DFT results

[RPBE ΔSCF on r2SCAN+rVV10 geometries] Mo(110) with one threefold-site O atom per two top-layer Mo atoms (2×1 periodicity), surface Mo atom (bonded to 2 O and 10 Mo, and to Cl of the adsorbate; 1.1 Å below the adsorbate-free surface's top heavy atom; one of 2 alike) beside reacted TiCl4 (split into Cl2Ti (on Mo and O) and 2 × Cl (on Mo)), adsorbed at an areal density of 0.89/nm² (remark: its lab check passed, but had no case like this; other products may be lower): Mo 3d5/2 core-electron binding energy (CEBE) from EF on a scale anchored to one measured line = 228.25 eV, Mo 3d5/2 CLS relative to the substrate component = 0.35 eV